We ran r²SCAN on an O atom (bonded to 1 In, 1 Ga and 2 Zn; 2.60 Å from the defect) at an O vacancy (charge +2; the missing O was bonded to 1 In and 3 Zn; nearest metals Zn at 2.0 Å, Zn at 2.0 Å, In at 2.4 Å, Zn at 2.5 Å and Zn at 2.9 Å) in amorphous In-Ga-Zn oxide (In:Ga:Zn = 1:3:6) (remark: not checked against measurements; a learned potential made the glass; without the cell's charged background, about 0.2 eV higher per unit of positive charge; with the core hole its sign may differ) and found that its initial-state ΔBE(O 1s) vs. the O mean in the defect-free film is 0.71 eV and its ΔEB(O 1s, initial state) with respect to the same site in the defect-free cell is 0.30 eV.

We ran r²SCAN on an O atom (bonded to 1 In and 2 Ga; to 2 In and 1 Ga without the defect; 3.68 Å from the defect) at interstitial H (charge +1; as a hydroxyl; nearest metals Ga at 2.4 Å, Ga at 2.5 Å, Ga at 2.9 Å, Ga at 2.9 Å and In at 3.4 Å) in amorphous 2:3:1 indium-gallium-zinc oxide (remark: not checked against measurements; a learned potential made the glass; without the cell's charged background, about 0.2 eV higher per unit of positive charge; with the core hole its sign may differ) and found that its initial-state ΔBE(O 1s) vs. the O mean in the defect-free film is -0.02 eV and its ΔEB(O 1s, initial state) with respect to the same site in the defect-free cell is 0.48 eV.

We ran r²SCAN on an O atom (neighbours Ga at 1.83 Å (which has 4 O), Ga at 1.96 Å (4 O), In at 2.16 Å (4 O); 2.37 Å from the defect) at interstitial H (charge -1; as H on metal; nearest metals Ga at 1.7 Å, In at 1.9 Å, In at 2.3 Å, Zn at 3.2 Å and Ga at 3.5 Å) in amorphous In-Ga-Zn oxide (In:Ga:Zn = 3:1:2) (remark: not checked against measurements; a learned potential made the glass; usually not the lowest form at this charge; without the cell's charged background, about 0.2 eV higher per unit of positive charge; with the core hole its sign may differ) and found that its initial-state ΔBE(O 1s) vs. the O mean in the defect-free film is 0.22 eV and its ΔEB(O 1s, initial state) with respect to the same site in the defect-free cell is -0.52 eV.

When an O atom (bonded to 1 Ga and 2 Zn; 2.57 Å from the defect) at an O vacancy holding two H (charge 0; as two H on metals; the missing O was bonded to 2 Ga and 1 Zn; nearest metals Ga at 1.7 Å, Zn at 1.8 Å, Ga at 2.1 Å, Ga at 3.0 Å and Ga at 3.3 Å) in non-crystalline Ga-Zn oxide of metal composition Ga:Zn = 2:1 is calculated with r²SCAN (remark: not checked against measurements; a learned potential made the glass; with the core hole its sign may differ), the initial-state ΔBE(O 1s) vs. the O mean in the defect-free film is -1.05 eV and the ΔEB(O 1s, initial state) with respect to the same site in the defect-free cell is -0.41 eV.